First-principles data

Q: What does PW91 give for a 2D form of Bi₂STe₂ (+3.6% uniaxial strain along the shortest lattice vector, other dimensions fixed) (remark: doubtful)?
A: The direction-averaged hole mass mh (harmonic mean) is 0.266 m0.

Q: What does RPBE give for TlInS₂ (thallium indium disulfide) (space group #166)?
A: The direction-averaged hole mass mh (harmonic mean) is 0.275 m0.